DFT results

[HSE06] m-ZrO2, Y_Zr–Y_Zr, charge -1, spin 1/2, about C1 symmetry, nucleus: O with 2 Zr at 2.00 to 2.10 Å and 1 Y at 2.18 Å, 2.86 Å from the atom with the most spin (remark: this charge is never the stable one): ¹⁷O HFC principal value Aii (lowest in magnitude) = 0.00 MHz, ¹⁷O principal hyperfine coupling constant (middle by magnitude) = -0.12 MHz, ¹⁷O principal hyperfine coupling constant (largest in magnitude) = -11.2 MHz, core spin-polarisation contribution to A_iso(¹⁷O) = 2.95 MHz
[HSE06-D3(BJ)//r2SCAN+rVV10] monoclinic HfO2(-111) with hydroxyl coverages of 2.3 OH/nm² (terminal) and 2.3 OH/nm² (bridging), reaction O-SiH2(NHtBu)* + H2O → O-SiH2(OH)* + tBuNH2 (co-reactant's ligand exchange; following O-H* + SiH2(NHtBu)2 → O-SiH2(NHtBu)* + tBuNH2; the grafted Si is bonded to two O of the surface), A = 1.31 nm² per surface cell (remark: r2SCAN+rVV10 missed its lab check on barriers; a higher saddle may lie on the way; other bonds change too; the barrier may be largely the molecule's release from another site): reverse activation barrier measured from the adsorbed final state = 1.68 eV
[harmonic transition-state theory on r2SCAN+rVV10//rev-vdW-DF2] the reaction Al(C2H5)(EtCp)* → Al(C2H5)* + (EtCp)* on Al-terminated NiAl(100) (remark: the same calculation in rev-vdW-DF2 missed its lab check on barriers; an adsorbate's ring lies on the surface, and has nearly left its metal; no saddle, as the path falls straight to the products): log10 of the rate constant of the forward reaction in s⁻¹ at 200 °C = 13.0, log10 of the rate constant of the forward reaction in s⁻¹ at 300 °C = 13.1, log10 of the rate constant of the forward reaction in s⁻¹ at 400 °C = 13.1
[PBEsol ΔSCF on r2SCAN+rVV10 geometries] hydroxylated α-Al2O3(0001), with 15.3 bridging OH per nm², In atom (in CH3In; bonded to C, and to 3 O of the surface) of the adsorbed product of the step O-H* + O-InMe2* → (O)2InMe* + CH4 (earlier: InMe3 binds at O-H and loses Me as CH4), coverage 0.73 per nm² (remark: its lab check passed, but had no case like this; its calibration, in a metal, may not carry over; the product may have lower forms): In 3d5/2 core-level binding energy (CLBE, from the surface's pre-adsorption vacuum level, aligned to one measured peak) = 448.55 eV
[HSE06 ΔSCF on r2SCAN+rVV10 geometries] clean Si(100)-p(2×2) with buckled dimers, N atom (bonded to 2 C and Zr; one of 2 alike) of intact adsorbed Zr(NEtMe)4, areal coverage of 0.42 per square nanometer (remark: not checked against measurements; partly dissociated, with a bond stretched by over 18%): N 1s binding energy shift relative to N bonded to 2 C and Zr in gas-phase TEMAZ = 0.20 eV
[r²SCAN] rutile GeO2 (space group P42/mnm), N on O's site, charge -1, C2v symmetry: mean N–Ge distance (defect N to 3 Ge neighbours) = 1.817 Å, total spin moment m_spin = 0 μ_B
[r2SCAN+rVV10//rev-vdW-DF2] HCO on Ru(10-15) precovered with 1.8 ethylbenzene molecules per nm², 1.69 nm² cell, PhEt: ethylbenzene (remark: the same calculation in rev-vdW-DF2 missed its lab check on clean surfaces; the clean surface's cell may differ in width): change in adsorption energy relative to the clean surface (positive = weaker binding) = 0.29 eV
[HISS] V_O in amorphous In-Ga-Zn-O (In:Ga:Zn = 10:1:1 at. ratio), EF − E_CBM = 0, Δμ = 0 with respect to ½O2 (remark: a learned potential made the glass; not checked against measurements): sample-to-sample standard deviation of E_form at the most favourable site, charge state +2 = 0.19 eV
[RPBE on r2SCAN geometries] Al3Ru2 (space group I4/mmm, tetragonal), point defect Re_Ru (remark: not checked against measurements): defect formation energy of dissolved Re, chemical potentials fixed by bulk Re and bulk Ru = 1.79 eV
[r²SCAN] cubic SrTiO3 (Pm-3m) doped with Sn on 12.5% of the Ti sites (2.1×10²¹ cm⁻³), periodic arrangement of neutral dopant atoms, cell size and shape as in the undoped r2SCAN bulk (remark: not checked against measurements; forms that distort the whole host were lower): mean normal strain (εxx + εyy + εzz)/3 on freeing the cell = 0.516 %, doping-induced linear strain coefficient β (ε = βN) = 2.46 Å³, computed shift in band-gap energy when only the dopants' lattice strain is included = -0.035 eV
[ωB97M-V//ωB97X-D3(BJ)] gaseous TaF4(NiPr2), name: (diisopropylamido)tetrafluorotantalum (remark: not checked against measurements; the ion is at best metastable): adiabatic ionization energy = 8.42 eV
[r2SCAN+rVV10] S on O's site near the interface of amorphous HfO2 on monolayer WS2, 6.0 Å into the amorphous HfO2 from interface 1, at a site bonded to 3 Hf (remark: one site in one model; a metastable level in HSE06; the same calculation in HSE06 missed its lab check): trap level Et(+2/+1) measured from EV of the WS2 monolayer = 0.75 eV